CdHgZnSe3 (space group Imm2) | r2SCAN | ΔHf: -0.6 eV/atom